Computed values

Task: estimate the r2SCAN meta-GGA result for Ir₄Ga₃Si (Im-3m) (remark: the magnetic order is undecided).
Answer: maximum local magnetic moment 0.23 μB, magnetization 0.10 T, abs((N_↑ − N_↓)/(N_↑ + N_↓)) at EF 61 % and E(lowest non-FM order) − E(FM) 4 meV per magnetic atom

Task: estimate the r2SCAN+rVV10 result for Cs3YAs2 (Ibam).
Answer: enthalpy of formation -0.90 eV/atom

Q: What does r2SCAN meta-GGA give for the (10-1) surface plane of Ba₂AuAl (P2₁/m)?
A: The surface energy γ is 0.52 J/m^2.

Q: What does DFT (PBE) give for YScNi (P-62m)?
A: The calculated density is 4.99 g/cc, the decomposition energy (negative if stable) is 20 meV/atom, the cohesive energy per atom is 4.68 eV/atom and the density of states at the Fermi energy is 1.10 per eV per atom.

Task: estimate the r2SCAN meta-GGA result for Ruddlesden–Popper K₂SrTa₂O₇.
Answer: energy gain upon hole self-trapping 0.68 eV and self-trapped hole (STH) level above Ev 1.96 eV

Task: estimate the band-to-band tunnelling in the simulated diode, from HSE06-matched PBE bands result for a 1.6 µm GaP film with a doping density of 1 × 10^15 cm^-3 (remark: an upper limit).
Answer: log10 of the tunneling current at the breakdown voltage -20 A/cm²

Q: What does DFT (PBE) give for LuZrSb (P4/nmm)?
A: The calculated density is 8.73 g/cc, the decomposition energy (negative if stable) is -45 meV/atom, the cohesive energy per atom is 5.09 eV/atom and the density of states at the Fermi energy is 0.94 per eV per atom.

Task: estimate the DFT (PBE) result for LuGe (Cmcm).
Answer: average volume per atom 21.4 Å^3/atom

Task: estimate the r2SCAN meta-GGA result for NaAcSiSe4 (Ama2).
Answer: theoretical direct gap Eg^dir 2.54 eV

Task: estimate the r2SCAN meta-GGA result for SmCu₂Si₂ (I4/mmm) (remark: 4f moments left out).
Answer: net magnetization 0.00 μ_B/atom

Q: What does r2SCAN meta-GGA give for the (101) surface of Er3Pt2 (I4/mcm)?
A: The surface energy γ is 1.22 J/m^2.

Task: estimate the DFT (PBE) result for the (110) surface of IrAuBe2 (Fm-3m).
Answer: electron work function 5.27 eV

Q: What does r2SCAN meta-GGA give for Y2Co2I (R-3m) (remark: the magnetic order is undecided)?
A: The maximum local magnetic moment is 1.68 μB, the magnetization is 0.00 T, the abs((N_↑ − N_↓)/(N_↑ + N_↓)) at EF is 0.0 % and the E(lowest non-FM order) − E(FM) is -2 meV per magnetic atom.

Task: estimate the r2SCAN+rVV10 result for Cu2Te5I2 (P-3m1).
Answer: exfoliation energy (E_exf) 15.8 meV/Å^2

Q: What does r2SCAN meta-GGA give for the (001) surface plane of LiAlGe (P4/nmm)?
A: The surface energy γ is 0.37 J/m^2.

Q: What does VASP (HSE06 on PBE+U geometries) give for the cadmium–oxygen complex in Ga₃₂In₄N₃₆?
A: The trap level above the valence band edge is 0.1431 eV, the PL emission energy is 2.42 eV and the radiative electron trapping coefficient is 3.78 10⁻¹³ cm³/s.

Task: estimate the VASP (PBE, full mesh) result for O in 3 µm of silicon, doped to 1.2e15 cm⁻³.
Answer: first level above the valence band edge 0.900 eV, last level's depth below the conduction band minimum 0.254 eV and dark current density (log10) -19.6 A/cm²

Q: What does r2SCAN meta-GGA give for the (111) surface plane of AcAuPb (F-43m)?
A: The surface energy γ is 1.00 J/m^2.

Q: What does r2SCAN meta-GGA give for Hf₃Mo₂C₄ (P-3m1)?
A: The net magnetization is 0.00 μ_B/atom.

Q: What does r2SCAN meta-GGA give for RbLaBe4N4 (P4/nbm)?
A: The net magnetization is 0.00 μ_B/atom.

Q: What does our DFT code (r2SCAN) give for SnSe with Na impurities at 10^20 cm⁻³, grown at 700 °C under conditions corresponding to 1 on a scale from anion-poor (0) to anion-rich (1)?
A: The log₁₀ of the hole density in cm⁻³ is 20.44, the log10 of the compensating charge concentration in cm⁻³ is 16.09 and the dopant chemical potential relative to saturation is -0.222 eV.

Task: estimate the the study of doping limits (r2SCAN+rVV10, against HSE06's band edges) result for chalcopyrite InGaP₂ (I-42d).
Answer: Fermi-level limit for hole doping, measured upward from the top of the valence band -0.50 eV and n-type doping limit below the conduction band minimum -0.25 eV

Q: What does HSE06 hybrid DFT give for wurtzite GaAs (P6₃mc)?
A: The theoretical VBM–CBM gap is 1.35 eV.
In experiments on GaAs (F-43m), the band gap is 1.4 eV (300 K).

Task: estimate the PBE-D3(BJ) result for FER-type SiO2 at 220 K and 3 bar.
Answer: E − E_quartz 10.3 kJ/mol per T